Simulation summary

Compound & Symmetry & Case & Method & Result & lab value \\
\hline
cubic CsGeBr$_3$ & Pm$\bar{3}$m, #221 & - & r²SCAN & mean atomic volume 34 Å3/atom & - \\
Tl$_2$HfSe$_3$ & C2/m, #12 & - & r2SCAN, of the electrons alone, at long wavelengths & birefringence 0.124; refractive index n 3.150 & - \\
CuGe$_2$P$_3$ & Cc, #9 & - & HSE & computed smallest valence-to-conduction band separation at the same k-point 1.07 eV; crystallographic density D$_x$ 4.34 g/cm³; formation energy ΔE$_{cp}$ relative to the most competing phases -23 meV per atom & CuGe2P3 (E1, F-43m): optical gap = 0.9 eV (powder, 300 K, diffuse reflection); CuGe2P3 (phase not stated): density = 4.318 g/cm³ \\
La$_2$CuFeO$_6$ & I4/m, #87 & - & r2SCAN+U & mean atomic volume 12 Å3/atom & - \\
LiNbF$_6$ & Fm$\bar{3}$m, #225 & gap: own, wavelength: 589, thickness: 500 & r²SCAN & birefringence value (Δn) at λ = 589 nm 0.000; Abbe number (ν$_d$) 34.0 & - \\
RaPoO$_3$ & Pm$\bar{3}$m, #221 & - & r2SCAN with spin-orbit coupling & E$_{inv}$ (r2SCAN, negative for inverted bands) -2.26 eV & - \\
CaBeF$_4$ & I4$_1$/a, #88 & - & r²SCAN & E$_f$ -3.9 eV per atom & - \\
Fr$_2$SnBi$_2$ & C2/m, #12 & - & r2SCAN+rVV10 & E$_f$ -0.4 eV per atom & - \\